Gd2Ge2O7 [C2/m], (110) surface, ending in 2 O over Gd | r2SCAN meta-GGA | filled surface states above valence top 0.45 eV | tensile surface stress averaged over directions 1.3 N/m
C8H7NdO9 [P-1], (001) surface, ending in O (out of HO) over O, half a plane of C, H, H (out of HO) and HO | r²SCAN+rVV10 (remark: 4f levels left out) | filled surface states above valence top 1.21 eV | tensile surface stress averaged over directions 0.3 N/m